First-principles data

Calculations on Co4Pt5Ni (space group P4/mmm) with r2SCAN yield an electronic DOS in a window of about ±0.4 eV centered on the Fermi energy of 0.887 states/eV per atom, a spin polarization near E_F of -63.50 % and a maximum spin magnetic moment on a single atom of 2.182 Bohr magnetons.

With LDA, we obtain for a monoclinic AuAsTe(0 0 1) slab (space group #12) (13.1 Å slab) an electronic DOS in a window of about ±0.2 eV centered on the Fermi energy of 0.133 states/eV per atom.

Calculations on monoclinic Cs3K3H4F2 (space group #5) with PBEsol yield a ΔE_f of -1.0 eV/atom.

With HSE06, we obtain for orthorhombic Y5Ru2Ga (space group #69) an electronic DOS in a window of about ±0.4 eV centered on the Fermi energy of 0.596 states/eV per atom.